First-principles data

r²SCAN gives FeSn4 (space group P4/mmm) a mean Bader effective charge QB of Fe of 0.09 e and a mean Bader effective charge QB of Sn of -0.02 e.

r²SCAN predicts that hexagonal Ca2Mg3Ir (space group No. 194) has a mean Bader effective charge QB of Ca of 1.26 e and a mean Bader effective charge QB of Ir of -4.22 e.